First-principles data

Task: estimate the the study of adsorption in HSE06+D4 (starting from r2SCAN+rVV10's structures) result for a copper(I) dicyanamide(110) slab (space group Cmcm, #63).
Answer: HSE06+D4 adsorption energy of hydrogen 0.64 eV

Q: What does r²SCAN give for a Hf4NiGe4(001) slab (space group C2/m, #12) (NM calculation)?
A: The E_surf is 1.7 J m⁻².

Q: What does PBEsol against the same mixture relaxed again give for Al2Hf5N3 (space group R-3m, #166) (compare: mixture)?
A: The energy above the competing phase assemblage at the GGA-PBEsol level is 10 meV atom⁻¹.

Q: What does r²SCAN give for Ti4AgGaC2 (space group P6_3/mmc, #194)?
A: The E_form is -0.7 eV per atom.

Q: What does an optimally tuned hybrid (PBE-based, with a spin-orbit correction) give for chalcopyrite InGaP2 (space group I-42d)?
A: The calculated difference between the minimum direct gap and the fundamental gap with the optimally tuned hybrid functional is 0.00 eV.

Task: estimate the r²SCAN result for the (01-12) surface of HfTiAl (space group P-3m1).
Answer: E_surf 1.9 J m⁻²

Q: What does HSE give for K2Ge2O5 (space group Cc)?
A: The E_form is -1.8 eV per atom.

Q: What does r²SCAN give for La12Ni6Zn (space group Im-3, #204)?
A: The compression modulus is 38 GPa.

Q: What does r2SCAN+rVV10 give for Cs2HgGeTe4 (space group I-42m, #121)?
A: The Debye velocity vD is 1.39 km s⁻¹, the maximum sound velocity over all directions is 3.05 km s⁻¹, the slowest speed of sound in any crystal direction is 1.03 km s⁻¹, the Zac (polycrystalline) is 13.5 MRayl and the κ_min (Cahill, 300 K) is 0.24 W/(m·K).

Q: What does r2SCAN+rVV10 give for a Sn4Sb2P(0001) slab (space group R-3m, #166)?
A: The E_surf is 0.5 J m⁻².

Q: What does r²SCAN give for Li24AuNb7O32 (space group R3m, #160)?
A: The net magnetic moment μ is 0.0 μB per atom.

Q: What does HSE give for LaZn3As3 (space group Pnma, #62)?
A: The valence-band Nv*K* at the HSE06 level is 1.0, the HSE06 hole effective mass along the lightest direction is 0.23 m₀, the maximum effective mass of holes over all directions with the HSE06 hybrid functional is 0.96 m₀, the minimum vertical separation between the two highest valence bands near the VBM (HSE06) is 0.16 eV, the assured Nv*K* for holes (HSE06) is 1.0 and the assured HSE06 hole DOS effective mass is 0.41 m₀.

Q: What does r²SCAN give for ScGeO3 (space group P-31m, #162)?
A: The compression modulus is 121 GPa.

Task: estimate the r²SCAN result for a MoSi2-type TaNi2(112) slab (NM calculation).
Answer: E_vac − EF 3.8 eV

Q: What does r2SCAN+U+rVV10 give for Cu2MgO4 (space group I4_1/amd, #141)?
A: The net magnetic moment μ is 0.0 μB per atom.

Q: What does r²SCAN give for Cu2GeTe2Se (space group Imm2)?
A: The shear elastic modulus is 25 GPa and the Young modulus is 67 GPa.

Task: estimate the r²SCAN result for a cuprous aluminum chloride(112) slab (space group P-42c, #112).
Answer: E_surf 0.1 J m⁻²

Task: estimate the r²SCAN result for an IrIn6(101) slab (space group P4/mmm, #123).
Answer: E_vac − EF 4.1 eV

Task: estimate the r²SCAN result for a Ta2NbOs(110) slab (space group Fm-3m, #225) (remark: on (110), O next to Nb and Ta, H to Os and Ta).
Answer: r2SCAN activation energy for dissociation of adsorbed H2O 0.26 eV, r2SCAN energy of H2O fragments coadsorbed on neighboring sites -2.78 eV and r2SCAN TS energy for H2O dissociation relative to the gas-phase molecule and clean surface -0.616 eV

Q: What does r²SCAN give for ReFe15P64 (space group C2, #5) (remark: the magnetic order is undecided)?
A: The net magnetic moment μ is 0.0 μB per atom.

Q: What does HSE give for nickel(II) stannate (space group R-3, #148)?
A: The ε(0) is 10.
In experiments on NiSnO3 (phase not stated), the static permittivity is 10 (ceramic, 293 K, at 1 MHz).

Task: estimate the r²SCAN result for a Cu2GeSe2S(100) slab (space group Imm2, #44).
Answer: E_vac − EF 5.3 eV

Q: What does r²SCAN give for LaPrAl (space group P6_3/mmc, #194)?
A: The compression modulus is 44 GPa.

Task: estimate the r²SCAN result for Fe5Ni (space group Cmmm).
Answer: shear elastic modulus 90 GPa and Young modulus 232 GPa